First-principles data

PdTi₂N [No. 160] by PET-OMAD-S (machine-learned potential) -> bulk elastic modulus 189 GPa
Cu₂W₃ [No. 139] by PBEsol -> bulk elastic modulus 251 GPa
InBPAs [P3m1] by PBEsol -> bulk elastic modulus 83 GPa
KO₂Cl [No. 15] by MACE-MPA-0 (machine-learned potential) (remark: doubtful: the cell is unstable against strain in DFT) -> bulk elastic modulus 15 GPa
HgAs₂ [No. 33] by HSE06 -> bulk elastic modulus 48 GPa
SnHf₂As₃ [No. 115] by PBEsol -> bulk elastic modulus 114 GPa
Ba₄TeSe₃ [No. 166] by PBEsol -> bulk elastic modulus 38 GPa
Zn₂SeTe [No. 156] by PBEsol -> bulk elastic modulus 56 GPa
BiSb₃STe₅ [No. 6] by SevenNet-0+D3(BJ) (machine-learned potential) -> bulk elastic modulus 40 GPa
Mg₅Se₂Te₃ [No. 119] by vdW-DF-C09 -> bulk elastic modulus 41 GPa
PbHfGe₂O₈ [No. 65] by PBEsol -> bulk elastic modulus 203 GPa
Al₂PtZr₆ [No. 189] by HSE06 -> bulk elastic modulus 117 GPa
NaBHfO4 [I-4] by PBEsol -> bulk elastic modulus 54 GPa
Bi₂S₂Se [No. 166] by HSE06+D3(BJ) -> bulk elastic modulus 43 GPa
AlB₃P₂As₂ [No. 156] by HSE06 -> bulk elastic modulus 125 GPa
AlInS₃ [No. 161] by PBEsol -> bulk elastic modulus 88 GPa
Cs2PuBr3Cl3 [P1] by PBEsol -> bulk elastic modulus 12 GPa
Cd₅SSeTe₃ [No. 160] by PBEsol -> bulk elastic modulus 45 GPa
AgAuTi₄ [No. 123] by MACE-MPA-0 (machine-learned potential) -> bulk elastic modulus 128 GPa
MoCu2 [I4/mmm] by BEEF-vdW -> bulk elastic modulus 164 GPa
Al₅In₂P₃As₄ [No. 160] by SevenNet-0 (machine-learned potential) -> bulk elastic modulus 65 GPa
Au₈Pt₂NbTa [No. 12] by PBEsol -> bulk elastic modulus 201 GPa
PbTi₃ [No. 63] by PBEsol -> bulk elastic modulus 118 GPa
Pd₃Si₂ [No. 166] by HSE06 -> bulk elastic modulus 154 GPa